Simulation summary

With PBE, we obtain for the (010) surface of Ti2CuAl3 (Cm, No. 8) (film thickness 7.7 Å) a work function of 4.0 eV.

With AM05, we obtain for the (100) surface of PtNiGeSi (P21, No. 4) (film thickness 9.7 Å) a density of states within about 0.2 eV of the Fermi level of 0.461 states/eV per atom.